Calculated properties

Ti2Ga5Ge (titanium gallium germanide) (#65)
functional: r2SCAN
bulk elastic modulus: 114 GPa

La5RhTe4 (lanthanum rhodium telluride) (#166)
functional: r²SCAN+rVV10
average volume per atom: 32.3 Å³ per atom

Ba2Pa2O7 (Fd-3m), (110) surface
functional: r2SCAN
ionization energy: 3.75 eV

SnMoO4 (I41md)
functional: SCAN
volumetric mass density: 6.57 g/cm³
density of states at the Fermi energy: 0.11 per eV per atom

In2SeS2 (#8)
functional: HSE06
calculated minimum vertical gap between the valence and conduction bands: 1.75 eV
calculated band-gap energy (incl. SOC): 1.40 eV

Ag15Pd2Ir15S32 (silver palladium iridium sulfide) (#10)
functional: r2SCAN
average volume per atom: 19.5 Å³ per atom

Y6RhTe5 (yttrium rhodium telluride) (#12)
functional: r²SCAN+rVV10
volumetric mass density: 6.10 g/cm³
decomposition energy ΔEd (compound minus competing phases): -27 meV per atom
E_coh: 5.19 eV/atom
density of states at the Fermi energy: 0.47 per eV per atom

In (Fm-3m)
functional: r²SCAN+rVV10
volumetric mass density: 7.43 g/cm³
E_coh: 2.65 eV/atom
density of states at the Fermi energy: 0.432 per eV per atom
measured: In (face-centred tetragonal, I4/mmm): density = 7.31 g/cm³ (293 K); In (tetragonal, I4/mmm): cohesive energy = 2.52 eV per atom

Ag2MgSiSe4 (#82), (101) face
functional: r²SCAN+rVV10
surface energy per unit area: 0.49 J/m²

Mg4NbRh4Zn intermetallic (#65)
functional: r2SCAN
total magnetic moment per atom: 0.00 Bohr magnetons per atom

Mg3CdTeSe3 (#8)
functional: HSE06
calculated Eg: 2.81 eV

GdMg11FeSi11O36 (#6)
functional: r2SCAN
decomposition energy ΔEd (compound minus competing phases): 267 meV per atom

TaSbO5 (#9)
functional: r2SCAN
average volume per atom: 11.8 Å³ per atom

BaAl2As2 (barium aluminum arsenide) (#14)
functional: LDA
volumetric mass density: 4.64 g/cm³
decomposition energy ΔEd (compound minus competing phases): 0 meV per atom

PbO2 (P-1)
functional: r2SCAN
bulk elastic modulus: 39 GPa
measured: PbO2 (III): bulk modulus = 223 GPa

ThCoSi3 (I4mm), (101) surface, no spin
functional: r2SCAN
surface energy per unit area: 1.67 J/m²